{"formula": "otherwise H-saturated Si(110) surface", "case": "band of the rock of SbH2 bonded to Si (one mode per cell) at the reacting site after the step SbH3(g) → SbH2* + H* (at two bonded surface atoms (bare Si and bare Si)), 1.3 nm² cell", "xc": "r2SCAN+rVV10", "remark": "not checked against measurements; this method's intensities are noisy on Si and Ge, and weak ones by twofold or more; the product may have lower forms", "infrared intensity I⊥ (per cell, field perpendicular to the surface plane) [km/mol]": 1.2}